[PET-OMat-S (machine-learned potential)] intermetallic NbW5Mo2 in C2/m, neutral W monovacancy (V_W) (next to 2 Mo, 1 Nb and 5 W), relative to the pure elements, supercell of 24 atoms: defect formation enthalpy ΔHf = 3.69 eV
[DFT (r2SCAN)] intermetallic Mo3Rh5 in Amm2, neutral Mo monovacancy (V_Mo) (site 3 of 3), Mo-rich environment, 32 atoms per supercell: defect formation enthalpy ΔHf = 2.44 eV
[hybrid DFT (HSE06)] Ga6Al2N5P3 in Pm, neutral Ga vacancy (site 6 of 6), 32-atom cell, from the pure elements (remark: doubtful: it includes the strain energy of another functional's geometry): defect formation enthalpy ΔHf = 3.63 eV
[DFT (r2SCAN)] Sc5TeSe5 in P-1, neutral Se monovacancy (V_Se) (site 2 of 3), relative to the pure elements, supercell of 33 atoms: defect formation enthalpy ΔHf = 4.27 eV